Simulation summary

## amorphous InGaZnO4 with 6.9 OH/nm², inhibitor layer of aniline (bound by aniline + OH* → C6H6N* + H2O), in-plane cell area 1.16 nm², areal density of 0.9 molecules/nm²
r²SCAN+rVV10 results
remark: one patch of a glass that a learned potential made; sensitive to the site; the slab has a lower form
mean length of the N-Ga bonds to the surface: 1.85 Å
mean Bader charge of a molecule's largest adsorbed fragment: -0.58 e
change in the cell's dipole moment from the uninhibited surface (positive if its positive end points outward): 0.05 e Å